Computed values

diamond cubic Si, point defect Mn_i, charge +1, spin 2, about C3v symmetry, nucleus: Si with 4 Si at 2.34 to 2.35 Å, 4.81 Å from the atom with the most spin, mean of 3 alike
functional: r²SCAN on HSE06 geometries
remark: the isotropic part lacks core polarization
isotropic hyperfine constant a(²⁹Si): -4.32 MHz
anisotropic ²⁹Si hyperfine constant b (A∥ = a + 2b): -0.86 MHz